Calculated properties

DFT (r2SCAN) run on tungsten manganese indium boride WMn2InB4 [#47] (remark: doubtful) finished: μ_orb of the most magnetic element = 0.014 μ_B
rVV10 run on Fe2Sb3 [R-3c], +0.75% biaxial strain in the (0001) plane (remark: doubtful) finished: μ_orb of the most magnetic element = 0.050 μ_B, strain energy E_s = 0.987 meV atom⁻¹, mean biaxial stress (tension positive) = 0.962 GPa
DFT (LDA) run on CrRh3 [Pm-3m], +2% biaxial strain in the (001) plane, other dimensions held finished: μ_orb of the most magnetic element = -0.008 μ_B, strain energy E_s = 20.73 meV atom⁻¹, mean biaxial stress (tension positive) = 12.17 GPa
DFT (LDA) run on Ti-Ir-Co-Cu compound TiIrCoCu [#47] finished: μ_orb of the most magnetic element = 0.075 μ_B
DFT-PBEsol run on V-Rh-Co-Ni compound VRhCoNi [#47] finished: μ_orb of the most magnetic element = 0.034 μ_B
DFT-PBEsol run on Ti-Ru-Fe compound TiRuFe2 [#123], with the lattice vectors of VRuFe2 finished: μ_orb of the most magnetic element = 0.045 μ_B
DFT (LDA) run on Mn-Cu-Ga compound Mn2CuGa [#123] finished: μ_orb of the most magnetic element = 0.018 μ_B
DFT (r2SCAN) run on iron cobalt aluminum carbide Fe2CoAlC [#123] (remark: doubtful) finished: μ_orb of the most magnetic element = 0.036 μ_B
DFT-PBEsol run on Ti-Mn-Mg compound TiMn2Mg [#123] (remark: doubtful) finished: μ_orb of the most magnetic element = 0.015 μ_B
DFT (LDA) run on FeB [Cmcm], +1.5% uniaxial strain along [010] finished: μ_orb of the most magnetic element = 0.041 μ_B
DFT-PBEsol run on VFeCoNi [Pmmm], on the lattice of VFeCoAg (remark: doubtful) finished: μ_orb of the most magnetic element = 0.058 μ_B
WC run on Fe-Rh-Ga compound FeRh2Ga [#123] finished: μ_orb of the most magnetic element = 0.058 μ_B